First-principles data

formula & case & theory & remark & s-channel spin population in the atom's projector augmented-wave sphere [electrons] & p-orbital spin population in the atom's PAW sphere [electrons] \\
\hline
a-GaZnO (Ga:Zn = 1:5) & O atom (neighbours Zn at 1.94 Å (which has 4 O), Zn at 1.99 Å (4 O), Zn at 2.00 Å (4 O), Ga at 2.09 Å (5 O); 2.42 Å from the defect) at interstitial H (charge 0; as H on metal; nearest metals Zn at 1.7 Å, Zn at 1.7 Å, Zn at 2.4 Å, Ga at 3.0 Å and Ga at 3.3 Å) & r2SCAN & a learned potential made the glass; this form is never the stable one in HSE06 & 0.003 & 0.104 \\
amorphous InGaZnO4 of low density (5.24 g/cm³) & O atom (neighbours Ga at 1.84 Å (which has 3 O), Zn at 1.89 Å (4 O), Ga at 1.91 Å (4 O); 2.87 Å from the defect) at an O vacancy (charge +1; the missing O was bonded to 2 Ga and 1 Zn; nearest metals Ga at 1.6 Å, Ga at 1.8 Å, Zn at 2.0 Å, Zn at 3.1 Å and Ga at 3.7 Å) & HSE06 on r2SCAN geometries & a learned potential made the glass; this form is never the stable one in HSE06 & 0.006 & 0.055 \\